First-principles data

1. a-InGaZnO₄, O atom (bonded to 1 Ga and 2 Zn; 3.46 Å from the defect) at an O vacancy (charge +2; the missing O was bonded to 1 Ga and 2 Zn; nearest metals Zn at 2.3 Å, Zn at 3.0 Å, Ga at 3.4 Å, Zn at 3.5 Å and Ga at 3.6 Å): r2SCAN meta-GGA (remark: such values missed their lab check; a learned potential made the glass; includes a lasting rearrangement of the glass) ¹⁷O C_Q 4.28 MHz, electric field gradient asymmetry parameter 0.51